Calculated properties

| compound | symmetry | functional | result |
|---|---|---|---|
| hexagonal La₂RhAl₃ | P6₃/mmc, hexagonal | r2SCAN | N(E_F) 0.68 per eV per atom |
| tetragonal CoNi₂Pt | P4/mmm, tetragonal | r2SCAN | net magnetic moment μ 1.01 μB per atom |
| monoclinic Fe₆O₇F₅ | C2, monoclinic | r²SCAN+U | b-axis hole mass m_h,b 0.91 m₀; m_h* (20° from c*) 2.3 m₀; hole eff. mass (9° from [101̄]) 3.4 m₀ |
| monoclinic RbK₂IBr₄ | C2/c, monoclinic | r²SCAN+rVV10 | electric field gradient (EFG) V_zz at rubidium nuclei -5.18 ×10²¹ V/m²; Rb quadrupolar asymmetry parameter η_Q 0.71; magnitude of e²qQ/h at the Rb site 16.7 MHz; frequency of the uppermost Rb NQR line 9.05 MHz; electric field gradient (EFG) V_zz at iodine nuclei 179 ×10²¹ V/m²; I quadrupolar asymmetry parameter η_Q 0.01 |
| orthorhombic Rb₂RhS₂ | Immm, orthorhombic | r²SCAN+rVV10 | m_h* (∥ a) 0.83 m₀; hole eff. mass (c direction) 24 m₀; b-axis hole mass m_h,b 27 m₀ |
| triclinic Cs₃CuHf₂Te₁₀ | P1̄, triclinic | r²SCAN + SOC | magnitude of the valence-band spin splitting 0.00 meV; valence-band linear Rashba/Dresselhaus spin-splitting coefficient 0.00 eV Å; spin-orbit-induced spin splitting in the conduction band 0.00 meV; linear spin-splitting coefficient of the conduction band 0.00 eV Å |
| orthorhombic FeAsP | Pmn2₁, orthorhombic | r²SCAN shifted to the HSE06 gap | refractive index n (λ → ∞) 4.01; optical dielectric constant 16.1; n(589 nm) 4.87; double refraction at long wavelengths 0.261; optical anisotropy Δn (589 nm) 0.867; energy at which direct absorption first reaches 1 per micrometre 1.73 eV |
| monoclinic Ca₂TiWO₆ | P2₁/c, monoclinic | r²SCAN+U | net magnetic moment μ 0.00 μB per atom |
| C14H8CuN8 | Cc | r²SCAN+rVV10 | G-modulus 3.7 GPa; modulus of elasticity 10.3 GPa; Poisson's coefficient ν 0.39; ρ 1.75 g cm⁻³; bulk modulus 14.9 GPa; universal anisotropy index A^U 2.2 |
| monoclinic RbUOS₂ | P2₁/m, monoclinic | r²SCAN+rVV10 | enthalpy of formation -2.13 eV atom⁻¹ |
| Sc2MgRh4In | P4/mmm | r2SCAN | ε_1 at 633 nm -6.3; imaginary part of the dielectric constant at a wavelength of 633 nm 14 |
| trigonal AgMgScF₆ | P3̄1c, trigonal | r2SCAN | electron band mass 0.67 m₀ |